Computed values

| formula | functional | remark | Em of the substitutional Zn–Rh vacancy pair [eV] |
|---|---|---|---|
| Zn diffusion in bulk fcc Rh | DFT-r2SCAN | this method missed its lab check | 1.70 |